Simulation summary

1. κ-Co$_3$AlC, +4.5% shear strain between [110] and [001]: GGA-PBEsol mean distance to the nearest neighbour 1.984 Å, shortest distance from C to its first shell of neighbours 1.840 Å, longest distance from C to its first shell of neighbours 1.840 Å
2. tetragonal Hf$_2$GeTiO$_8$ (No. 111), on the lattice of Hf2ZrTiO8: GGA-PBE mean distance to the nearest neighbour 1.933 Å, mean distance from the Ge site to its 8 nearest neighbours 2.237 Å
3. SnSe2, sheet, on the lattice of SnS2: GGA-PBE mean distance to the nearest neighbour 2.699 Å, height between the outermost atoms 3.301 Å, mean distance from the Se site to its 3 nearest neighbours 2.699 Å
4. face-centered cubic lutetium: GGA-PBEsol (remark: doubtful) mean distance to the nearest neighbour 3.390 Å, mean distance from the Lu site to its 12 nearest neighbours 3.390 Å